{"formula": "ordered CdS0.2Te0.8", "sg": "Cm", "xc": "PBEsol", "lattice constant a [Å]": 7.794, "lattice constant b [Å]": 4.500, "lattice constant c [Å]": 18.55}
{"formula": "CuCrS2", "sg": "R3m", "case": "As_S (4-fold site), 1 in 14", "xc": "PBEsol", "lattice constant a [Å]": 3.472, "lattice constant c [Å]": 18.14, "mean distance from the doped site to its 4 nearest neighbours [Å]": 2.365, "change in volume per atom [%]": 0.674}
{"formula": "GaAl3AsSb3", "sg": "R3m", "xc": "r2SCAN", "lattice constant a [Å]": 4.277, "lattice constant c [Å]": 41.91}
{"formula": "Li6Cl5Br", "sg": "P2/m", "xc": "PBEsol", "lattice constant a [Å]": 6.278, "lattice constant b [Å]": 3.624, "lattice constant c [Å]": 8.870}
{"formula": "macedonite (PbTiO3)", "case": "Bi_Pb, 1 in 6", "xc": "PBEsol", "lattice constant a [Å]": 3.898, "lattice constant c [Å]": 4.120, "mean distance from the doped site to its 8 nearest neighbours [Å]": 2.540, "change in volume per atom [%]": -0.586}
{"formula": "EuCo9Si2", "sg": "I4_1/amd", "xc": "PBEsol", "lattice constant a [Å]": 9.553, "lattice constant c [Å]": 6.213}
{"formula": "Cu2S", "sg": "I4_1/amd", "case": "P_S, under +0.75% of biaxial strain in the (001) plane, 1 in 8", "xc": "PBEsol", "lattice constant a [Å]": 6.906, "lattice constant c [Å]": 3.706, "mean distance from the doped site to its 4 nearest neighbours [Å]": 2.235, "change in volume per atom [%]": -0.472}
{"formula": "ordered Sn0.5Ge0.5", "sg": "F-43m", "xc": "PBEsol", "lattice constant a [Å]": 6.109, "density [g/cm³]": 5.575, "mean distance to the nearest neighbour [Å]": 2.645, "shortest distance between two atoms other than H [Å]": 2.645}
{"formula": "HfZrS2Se2", "sg": "P-3m1", "case": "As_Se, 1 in 8", "xc": "r2SCAN+D3(BJ)", "lattice constant a [Å]": 3.684, "lattice constant c [Å]": 12.10, "mean distance from the doped site to its 3 nearest neighbours [Å]": 2.660, "change in volume per atom [%]": -0.691}
{"formula": "TaS2", "case": "sheet", "xc": "r2SCAN", "lattice constant a [Å]": 3.388, "height between the outermost atoms [Å]": 3.023}
{"formula": "Ni", "sg": "Fm-3m", "measured": "a = 3.524 Å (fcc, 298 K), density 8.9 g/cm³ (cubic, 293 K)", "xc": "PBE", "lattice constant a [Å]": 3.518, "density [g/cm³]": 8.950, "mean distance to the nearest neighbour [Å]": 2.488, "shortest distance between two atoms [Å]": 2.488}
{"formula": "ordered ZnS0.5Se0.5", "sg": "P3m1", "case": "Mg_Zn (next to 3 S and 1 Se), under +3% of biaxial strain in the (0001) plane, 1 in 18", "xc": "PBE", "lattice constant a [Å]": 4.067, "lattice constant c [Å]": 6.396, "mean distance from the doped site to its 4 nearest neighbours [Å]": 2.537, "change in volume per atom [%]": 0.219}
{"formula": "MgZnSi2O6", "sg": "R3", "case": "Ga_Zn, 1 in 4", "xc": "PBEsol", "lattice constant a [Å]": 4.764, "lattice constant c [Å]": 13.87, "mean distance from the doped site to its 3 nearest neighbours [Å]": 1.988, "change in volume per atom [%]": 1.687}
{"formula": "ordered W0.5Mo0.5O3", "case": "two-dimensional structure", "xc": "PBEsol", "lattice constant a [Å]": 3.726, "lattice constant b [Å]": 3.750, "height between the outermost atoms [Å]": 6.327}
{"formula": "ordered Sn0.25Si0.75", "sg": "P1", "case": "Al_Si (site 9 of 9), 1 in 18", "xc": "PBEsol", "lattice constant a [Å]": 3.936, "lattice constant b [Å]": 7.112, "lattice constant c [Å]": 10.80, "mean distance from the doped site to its 4 nearest neighbours [Å]": 2.510, "change in volume per atom [%]": 0.497}
{"formula": "C", "sg": "Fmmm", "case": "B_C, 1 in 48", "xc": "rVV10", "lattice constant a [Å]": 2.479, "lattice constant b [Å]": 4.291, "mean distance from the doped site to its 3 nearest neighbours [Å]": 1.489, "change in volume per atom [%]": 1.071}